Computed values

Crystal; Space group; System; Theory; Remark; Result; measured
orthorhombic Rh3Ir (110) surface; No. 47; 4.4 Å thick layer; DFT-PBEsol; -; E_surf 2.49 J/m^2; -
Bi2OS2; -; 2D sheet; mBEEF; -; conduction band minimum below the vacuum level 3.42 eV; -
YSeF; P4/nmm; (100) surface, 11.5 Å film; r²SCAN+D3(BJ)-ATM; -; computed minimum vertical band gap 1.950 eV; -
tetragonal SnCrO4; No. 119; -; PBEsol+DMFT; -; "largest screened d-shell local moment in the paramagnetic phase 1.957 Bohr magnetons; largest equal-time local magnetic moment of any d shell 2.365 Bohr magnetons"; -
trigonal InAgAu2Sb (11-20) surface; No. 156; 6.4 Å thick layer; r²SCAN+SOC; -; work function φ 4.57 eV; -
PtNb2Se6; C2/m; sheet, 2 layers; r²SCAN+D3(BJ); -; work function φ 5.23 eV; -
tetragonal Pt5Y4Ca (101) surface; No. 123; 10.2 Å thick layer; DFT-PBEsol; -; work function φ 3.72 eV; -
tetragonal TiLaNaO4 (100) surface; No. 129; 5.6 Å thick layer; r²SCAN+D3(BJ); -; conduction band minimum below the vacuum level 1.94 eV; -
orthorhombic CaBaSi (010) surface; No. 62; 7.5 Å thick layer; DFT (r2SCAN); -; "mean distance to the closest neighbouring atom 3.036 Å; film thickness (nucleus to nucleus) 6.165 Å; shortest interatomic distance 2.878 Å"; -
Tl2Cu2SnSe4; Fmm2; (110) surface, 8.0 Å film; SOGGA; doubtful: it includes the strain energy of another functional's geometry; E_surf 0.20 J/m^2; -
tetragonal Cu3SiTe4; No. 121; -; DFT-PBEsol; -; DOS within ~0.4 eV of E_F 0.418 states/eV per atom; -
Ga2NP; Pmc21; (110) surface, 9.1 Å film; hybrid DFT (HSE06); -; conduction band minimum below the vacuum level 3.60 eV; -
orthorhombic Hg2CdSeTe2 (100) surface; No. 36; 20.2 Å thick layer; HISS+SOC; -; E_vac − E_VBM 5.59 eV; -
trigonal Ni5Pd; No. 164; -; OFR2; doubtful: it includes the strain energy of another functional's geometry; ΔH_f 0.06 eV per atom; -
orthorhombic CoHfSi (010) surface; No. 62; 9.5 Å thick layer; DFT-PBEsol; -; E_surf 2.77 J/m^2; -
cubic IrCa4; No. 221; -; DFT-PBEsol; -; DOS within ~0.4 eV of E_F 0.657 states/eV per atom; -
KZrO3; C2/m; -; MACE-MPA-0+D3(BJ) (machine-learned potential); -; ΔH_f -2.67 eV per atom; -
Mg2IrSi2; P4/mbm; (100) surface, 9.3 Å film; hybrid DFT (HSE06); -; DOS within ~0.2 eV of E_F 0.330 states/eV per atom; -
ZnSr; -; film with its surfaces parallel to the (001) planes, t ≈ 12 Å, outermost Zn atoms replaced with Cd; DFT (r2SCAN); -; work function φ 2.89 eV; -
cubic AlNiPdTi (110) surface; No. 216; 8.5 Å thick layer; hybrid DFT (HSE06); -; computed band gap 0.00 eV; -
monoclinic KO3I (010) surface; No. 11; 12.7 Å thick layer; SCAN; -; computed minimum vertical band gap 3.746 eV; bulk KO3I (P1): optical gap = 4.02 eV (single crystal, 298 K, optical absorption edge)
orthorhombic ZnCd4S4Te; No. 44; -; DFT (r2SCAN); doubtful; hole conductivity effective mass (directional harmonic mean) 0.548 m_e; -
trigonal WNbHfC3 (11-20) surface; No. 156; 9.5 Å thick layer; DFT (r2SCAN); -; E_surf 3.01 J/m^2; -
triclinic CuLaSrTe3; No. 2; neutral copper-on-lanthanum antisite, 36-atom simulation cell, with respect to the elemental phases; DFT-PBEsol; -; formation enthalpy 5.35 eV; -
VWZr2C4; -; film with its surfaces parallel to the (11-20) planes, t ≈ 8 Å, outermost Zr atoms replaced with Ta; DFT-PBEsol; doubtful: the cells may differ in a second way, such as a distortion that only some of them made, so their differences needn't come from the stated change; shortest interatomic distance between a substituted site and the remainder of the film 2.081 Å; -
molybdenite (molybdenum disulfide); No. 194; -; HSE06+D3(BJ); -; "computed width of the largest electronic gap close to E_F 1.456 eV; computed energy gap between occupied and unoccupied states 1.456 eV"; -
Cu5Zn2Al; I4/mmm; -; DFT (r2SCAN); -; DOS within ~0.2 eV of E_F 0.260 states/eV per atom; -
rhombohedral In4Rh3; No. 166; neutral vacancy on the indium sublattice (7-fold site), 28-atom host supercell; DFT-PBEsol; -; DOS within ~0.4 eV of E_F 0.531 states/eV per atom; -
As2SSe2; C2/m; I substituting for Se (3-fold site), 1 in 12; TM; -; "cell spin magnetic moment 1 Bohr magnetons; maximum site-projected spin moment 0.137 Bohr magnetons"; -
tetragonal CaLiN; No. 131; neutral vacancy on the nitrogen sublattice, 24-atom simulation cell, with respect to the elemental phases; DFT-PBEsol; -; formation enthalpy 2.97 eV; -
monoclinic NiCo6Si7; No. 12; -; HISS; -; "DOS within ~0.4 eV of E_F 0.149 states/eV per atom; near-E_F spin polarization -7.94 %; maximum site-projected spin moment 1.142 Bohr magnetons"; -
tetragonal Co2RuW; No. 123; neutral vacancy on the ruthenium sublattice, 32-atom simulation cell, with respect to the elemental phases; SevenNet-0 (machine-learned potential); -; formation enthalpy 2.00 eV; -